crystal; system; theory; remark; formation energy in the 0 charge state with the Fermi level at the valence band maximum [eV]; formation energy in the -1 charge state with the Fermi level at the valence band maximum [eV]; formation energy in the -2 charge state with the Fermi level at the valence band maximum [eV]; defect formation energy with EF halfway between the VBM and CBM [eV]
beta-trisilicon tetranitride; tin dopant on a silicon site, under the most favourable growth conditions for the dopant, Δμ_Sn = 0 eV and Δμ_Si = -1.6 eV relative to the elemental phases; r2SCAN with HSE06 band edges; "not converged with the cell's size; not checked against measurements"; 2.85; 8.01; 11.36; 2.85